compound  symmetry  case  method  result
MgSiO3  C2/m, No. 12  (100) facet, 20.7 Å thick  DFT (PBEsol)  mean distance to the nearest neighbour 1.775 Å; distance between the film's outermost nuclei 19.57 Å; shortest distance between two atoms 1.622 Å
Zr2Au  I4/mmm, No. 139  (100) facet, 9.9 Å thick  DFT (PBE)  mean distance to the nearest neighbour 2.922 Å; distance between the film's outermost nuclei 8.195 Å; shortest distance between two atoms 2.895 Å
ZrGeTe  P4/nmm, No. 129  (100) facet, 7.8 Å thick  DFT (PBEsol)  mean distance to the nearest neighbour 2.785 Å; distance between the film's outermost nuclei 6.207 Å; shortest distance between two atoms 2.631 Å
AlN  -  thin film exposing the (110) face, thickness ≈ 11 Å, B substituted for the outermost Al  DFT (PBEsol)  mean distance to the nearest neighbour 1.742 Å; height between the outermost atoms 8.686 Å; distance from a replaced site to the nearest atom of the rest of the film 1.486 Å
Mg2CdZnO4  P3m1  (11-20) surface, 6.7 Å film  DFT (PBE)  mean distance to the nearest neighbour 1.960 Å; distance between the film's outermost nuclei 5.650 Å; shortest distance between two atoms 1.878 Å
Ge2SiC  P3m1, No. 156  (11-20) facet, 7.1 Å thick  DFT (PBEsol)  mean distance to the nearest neighbour 2.014 Å; distance between the film's outermost nuclei 6.838 Å; shortest distance between two atoms 1.805 Å
AgCuAl  I4mm, No. 107  (100) facet, 11.0 Å thick  DFT (PBE)  mean distance to the nearest neighbour 2.595 Å; distance between the film's outermost nuclei 9.555 Å; shortest distance between two atoms 2.465 Å
InBNP  R3m, No. 160  (11-20) facet, 5.1 Å thick  DFT (PBE)  mean distance to the nearest neighbour 1.753 Å; distance between the film's outermost nuclei 3.615 Å; shortest distance between two atoms 1.392 Å
CuO  P63mc, No. 186  (10-10) facet, 10.8 Å thick  DFT-LDA  mean distance to the nearest neighbour 1.862 Å; distance between the film's outermost nuclei 8.864 Å; shortest distance between two atoms 1.799 Å
MgHf2N3I  P4/mmm, No. 123  (110) facet, 6.7 Å thick  DFT (PBE)  mean distance to the nearest neighbour 2.307 Å; distance between the film's outermost nuclei 6.789 Å; shortest distance between two atoms 2.122 Å
Cd2Zn3Se2Te3  R3m  (11-20) surface, 4.4 Å film  DFT (PBE)  mean distance to the nearest neighbour 2.548 Å; distance between the film's outermost nuclei 3.129 Å; shortest distance between two atoms 2.407 Å
wurtzite AlP  P63mc, No. 186  (10-10) facet, 6.7 Å thick  r2SCAN meta-GGA  mean distance to the nearest neighbour 2.297 Å; distance between the film's outermost nuclei 4.832 Å; shortest distance between two atoms 2.255 Å
RuNi  P4/mmm, No. 123  (110) facet, 9.2 Å thick  DFT (PBE)  mean distance to the nearest neighbour 2.529 Å; distance between the film's outermost nuclei 7.199 Å; shortest distance between two atoms 2.503 Å
ordered Sc0.5In0.5N  -  thin film exposing the (110) face, t_film ≈ 9 Å, surface ∥ parent {100}_cubic, outermost Sc → Ga  DFT (PBEsol)  mean distance to the nearest neighbour 2.188 Å; height between the outermost atoms 6.976 Å; distance from a replaced site to the nearest atom of the rest of the film 2.025 Å
ordered PtGe0.5Si0.5  Pmn21, No. 31  (100) facet, 3.6 Å thick  DFT-LDA  mean distance to the nearest neighbour 2.416 Å; distance between the film's outermost nuclei 2.939 Å; shortest distance between two atoms 2.380 Å
Co  -  (0001) film, about 8 Å thick, with Cu for the outermost Co  DFT (PBEsol)  mean distance to the nearest neighbour 2.419 Å; height between the outermost atoms 6.057 Å; distance from a replaced site to the nearest atom of the rest of the film 2.518 Å